First-principles data

| compound | system | theory | remark | oxygen K-edge photoabsorption onset (defined by σ reaching 0.25 Mb) [eV] | normalized first moment of the O K-edge XAS spectrum over 528–548 eV [eV] | E_peak of the O K-edge absorption (single peak) [eV] |
|---|---|---|---|---|---|---|
| InGaZnO₄ quenched into the amorphous state at 3 K ps⁻¹ | mean spectrum of 8 random O atoms, quenched, defect-free, sample ID 8, 1 eV broadening applied, energy calibrant: measured ZnO peak | r²SCAN with a full core hole | such values missed their lab check; a learned potential made the glass | 532.02 | 538.56 | 534.3 |